Calculated properties

Formula	Case	Theory	Remark	Result
oxygen vacancy (V_O) in low-density amorphous InGaZnO4 (ρ = 4.75 g/cm³)	168-atom model no. 3	HSE06 hybrid DFT	a learned potential made the glass; not checked against measurements	long-range migration barrier from the deepest site (charge +2) 1.65 eV
oxygen vacancy in amorphous mixed In–Ga oxide, metal ratio In:Ga = 1:2	180-atom model no. 1	HSE06 (relaxed in HSE06)	a learned potential made the glass; not checked against measurements; a lower path may be missing	long-range migration barrier from the deepest site (charge +2) 1.40 eV
H_i in a-In-Ga-O (In:Ga = 1:5)	180-atom model no. 5	HSE06 (relaxed in HSE06)	a learned potential made the glass; the activation energy is too high, to judge by measurements	long-range migration barrier from the deepest site (charge +1) 1.38 eV
O-vacancy defect in a-In-Ga-Zn-O of metal composition In:Ga:Zn = 1:1:2 (atomic)	162-atom model no. 2	HSE06 hybrid DFT	a learned potential made the glass; not checked against measurements	long-range migration barrier from the deepest site (charge +2) 1.39 eV